DFT-PBEsol gives Li3O in P-31m, #162 a V/N of 14.4 Å³/atom.
rVV10 gives W3SnS6Se2 in P3m1, #156 a bulk modulus of 54 GPa.
DD-PBE0 gives ordered Ga0.4In0.4Al0.2N in R-3m, #166 (on the lattice of Sc2In2AlN5) a calculated E_g^dir of 1.698 eV.
DFT-PBEsol gives Na2AuH5 in I4mm, #107 an E_f of -0.15 eV atom⁻¹.